- Na2MgSe2 in Ibam, uniaxially strained by -1.2% along [001]: LDA (remark: doubtful) hole mass (harmonic mean over directions) 0.525 m_e
- YSc3O6 in R3, uniaxially strained by +2.4% along [0001], zero transverse strain: PBE (remark: doubtful) hole mass (harmonic mean over directions) 2.060 m_e
- SnGeSi10 in Cm: r²SCAN hole mass (harmonic mean over directions) 0.208 m_e
- 6H-SiC in P63mc, +4.5% biaxial strain in the (0001) plane, other dimensions held: GLLB-SC hole mass (harmonic mean over directions) 0.625 m_e; vs experiment: SiC (6H, P63mc): hole mass = 1 m_e (p-type, Hall measurements)